{"compound": "Zr4TiN5", "space_group": "I4/m", "method": "DFT (r2SCAN)", "remark": "metallic, and in good metals electrons carry most of the heat", "Pugh's ratio B/G": 1.67, "P-wave velocity V_P [km/s]": 8.28, "v_t [km/s]": 4.78, "mean sound speed [km/s]": 5.31, "Debye temperature [K]": 698, "minimum lattice contribution to the thermal conductivity [W/(m·K)]": 1.9}
{"compound": "ZnSrO2", "space_group": "Pnma, no. 62", "method": "DFT (r2SCAN)", "Pugh's ratio B/G": 1.90, "P-wave velocity V_P [km/s]": 5.62, "v_t [km/s]": 3.13, "mean sound speed [km/s]": 3.48, "Debye temperature [K]": 433, "minimum lattice contribution to the thermal conductivity [W/(m·K)]": 1.2}
{"compound": "Nb4GaC2As", "space_group": "P-6m2", "method": "DFT (r2SCAN)", "remark": "metallic, and in good metals electrons carry most of the heat", "Pugh's ratio B/G": 1.70, "P-wave velocity V_P [km/s]": 6.72, "v_t [km/s]": 3.86, "mean sound speed [km/s]": 4.29, "Debye temperature [K]": 524, "minimum lattice contribution to the thermal conductivity [W/(m·K)]": 1.4}
{"compound": "Ti8MgS16", "space_group": "P-3m1, no. 164", "method": "r2SCAN+rVV10", "remark": "metallic, and in good metals electrons carry most of the heat", "Pugh's ratio B/G": 1.46, "P-wave velocity V_P [km/s]": 5.43, "v_t [km/s]": 3.25, "mean sound speed [km/s]": 3.60, "Debye temperature [K]": 401, "minimum lattice contribution to the thermal conductivity [W/(m·K)]": 0.93}
{"compound": "In8Ag3La3", "space_group": "Immm, no. 71", "method": "DFT (r2SCAN)", "remark": "metallic, and in good metals electrons carry most of the heat", "Pugh's ratio B/G": 1.87, "P-wave velocity V_P [km/s]": 3.75, "v_t [km/s]": 2.09, "mean sound speed [km/s]": 2.33, "Debye temperature [K]": 237, "minimum lattice contribution to the thermal conductivity [W/(m·K)]": 0.52}
{"compound": "SrSO4", "space_group": "Cmcm, no. 63", "method": "DFT (r2SCAN)", "Pugh's ratio B/G": 2.36, "P-wave velocity V_P [km/s]": 5.08, "v_t [km/s]": 2.64, "mean sound speed [km/s]": 2.96, "Debye temperature [K]": 361, "minimum lattice contribution to the thermal conductivity [W/(m·K)]": 0.97, "experiment": "SrSO4 (celestite, Pnma): longitudinal speed of sound = 5.02 km/s (isotropic polycrystal average), transverse speed of sound = 2.33 km/s (isotropic polycrystalline average)"}
{"compound": "FePr2BaS5", "space_group": "I4/mcm, no. 140", "method": "DFT (r2SCAN)", "Pugh's ratio B/G": 1.75, "P-wave velocity V_P [km/s]": 4.82, "v_t [km/s]": 2.75, "mean sound speed [km/s]": 3.05, "Debye temperature [K]": 316, "minimum lattice contribution to the thermal conductivity [W/(m·K)]": 0.70}
{"compound": "Al2IrCa", "space_group": "Cmcm, no. 63", "method": "DFT (r2SCAN)", "remark": "metallic, and in good metals electrons carry most of the heat", "Pugh's ratio B/G": 1.46, "P-wave velocity V_P [km/s]": 4.52, "v_t [km/s]": 2.71, "mean sound speed [km/s]": 2.99, "Debye temperature [K]": 328, "minimum lattice contribution to the thermal conductivity [W/(m·K)]": 0.75}